Computed values

At the PBE level, Pd₄Co₂Si₃ [Amm2] (magnetic ordering: ferromagnetic) shows a density of states within about 0.2 eV of the Fermi energy of 0.605 states/eV per atom, a degree of spin polarisation around EF of -24.85 % and a max. atomic spin moment ms of 0.441 μB.

At the LDA (VWN) level, PdPtNi2 [P2/m] shows a density of states within about 0.2 eV of the Fermi energy of 1.704 states/eV per atom, a mean Fermi speed of 2.452 10⁵ m/s, a degree of spin polarisation around EF of -67.91 % and a max. atomic spin moment ms of 0.828 μB.

At the WC level, LuYOsMg [F4̄3m] shows a density of states within about 0.2 eV of the Fermi energy of 0.594 states/eV per atom and a mean Fermi speed of 4.614 10⁵ m/s.

At the PBE level, LaNiZn2 [Cmmm] (+3.6% uniaxial strain along [010]) shows a density of states within about 0.2 eV of the Fermi energy of 0.616 states/eV per atom.

According to PBEsol, YFeBC [P4mm] has a density of states within about 0.2 eV of the Fermi energy of 0.673 states/eV per atom, a degree of spin polarisation around EF of -54.65 % and a max. atomic spin moment ms of 1.377 μB.

According to PBEsol, HfTiGe₂Si₂ [F222] has a density of states within about 0.2 eV of the Fermi energy of 0.340 states/eV per atom.

According to PBEsol, CaLu2ZrCu4 [R-3m] has a density of states within about 0.2 eV of the Fermi energy of 0.765 states/eV per atom.

At the PBE level, dihafnium sulfide (Hf₂S) [P6₃/mmc] (biaxially strained by -2.4% in the (0001) plane, cell otherwise fixed) shows a density of states within about 0.2 eV of the Fermi energy of 0.437 states/eV per atom, an E_strain of 21.50 meV atom⁻¹ and a mean biaxial stress (tension positive) of -7.663 GPa.

At the PBE level, SnCd₃Se₂Te₂ [P4mm] (+1.6% [110] uniaxial strain, lateral dimensions fixed) shows a density of states within about 0.2 eV of the Fermi energy of 0.251 states/eV per atom.

According to WC, ordered HgSe₀.₂Te₀.₈ [I4/mmm] has a density of states within about 0.2 eV of the Fermi energy of 0.579 states/eV per atom.

According to PBEsol, ordered In₀.₅Ga₀.₅Bi [P4̄m2] (remark: doubtful) has a density of states within about 0.2 eV of the Fermi energy of 0.116 states/eV per atom.

At the GFN1-xTB (tight binding) level, Ge₂Si₅C [Pmm2] (shear strain of +1.8% between the [010] and [001] directions) shows a density of states within about 0.2 eV of the Fermi energy of 0.036 states/eV per atom, an E_strain of 1.169 meV atom⁻¹ and a shear stress τ of 1.049 GPa.

At the LDA level, CaMnS3 [P63mc] (on the lattice of SrMnS3) (remark: doubtful) shows a density of states within about 0.2 eV of the Fermi energy of 0.195 states/eV per atom and a degree of spin polarisation around EF of -23.82 %.

At the PBE level, Ru₅Pt₃Ag₂ [Cmmm] (+3% [100] uniaxial strain, lateral dimensions fixed) shows a density of states within about 0.2 eV of the Fermi energy of 1.480 states/eV per atom, a degree of spin polarisation around EF of -1.71 %, a max. atomic spin moment ms of 0.469 μB, an E_strain of 13.43 meV atom⁻¹ and an axial stress under uniaxial loading (tensile positive) of 9.169 GPa.

According to PBEsol, Pd2GeSi [Pmn21] (+1.5% uniaxial strain along [001]) has a density of states within about 0.2 eV of the Fermi energy of 0.267 states/eV per atom, an E_strain of 0.863 meV atom⁻¹ and an axial stress under uniaxial loading (tensile positive) of 1.500 GPa.

According to PBEsol, MoPN₃ [Amm2] (remark: doubtful) has a density of states within about 0.2 eV of the Fermi energy of 0.182 states/eV per atom.